Simulation summary

r2SCAN meta-GGA predicts that Cu$_{2}$Al$_{2}$SeS$_{3}$ (C2, monoclinic) ([010] axis strained uniaxially by +1%) (remark: without LO-TO splitting) has a highest zone-center phonon of 435 cm⁻¹.
HSE06 hybrid DFT gives IrPO$_{4}$ (I4$_{1}$md, tetragonal) (remark: doubtful: it includes the strain energy of another functional's geometry) a formation energy of -1.29 eV per atom.
MACE-MPA-0 (machine-learned potential) predicts that GaAlB2P4 (Pm) (-1.6% biaxial strain in the (100) plane) has a lowest optical phonon at the zone centre (negative if imaginary) of 63.41 cm⁻¹.
DFT (PBEsol) gives ZrMo2CN2 (Imm2) a volume of 10.8 Å³ per atom.
PBE0 gives Cd3Hg3Se2Te4 (C222) (remark: doubtful: it includes the strain energy of another functional's geometry) an energy of mixing from Hg3SeTe2 and Cd3SeTe2 in the I-4m2 structure of 3.345 meV/atom.
r2SCAN+D3(BJ)-ATM gives Pd$_{5}$SnSe$_{2}$ (I4/mmm, tetragonal) ((001) in-plane biaxial strain of -3%) a volume of 17.6 Å³ per atom.
WC gives Hf$_{2}$N$_{2}$Se (Immm, orthorhombic) (remark: doubtful) an electron effective mass of 0.40 electron masses.
DFT (PBEsol) gives PbSiCSn (R3m, rhombohedral) (remark: without LO-TO splitting) a highest zone-center phonon of 794 cm⁻¹.
HSE03+SOC gives LiAg$_{2}$SO$_{4}$F (P-42m, tetragonal) a volume of 13.2 Å³ per atom.
DFT (PBEsol) gives Ga$_{3}$BN$_{4}$ (P6$_{3}$mc, hexagonal) a highest zone-centre vibration of the computed cell of 882.8 cm⁻¹ and an energy of mixing from GaN and BN in the P63mc structure of 139.3 meV/atom.
MS0 gives BaSrZnN$_{2}$ (I4mm, tetragonal) a volume of 20.8 Å³ per atom.
HSE06 hybrid DFT predicts that CuAl$_{5}$ (P4/mmm, tetragonal) has a calculated band gap of 0.00 eV.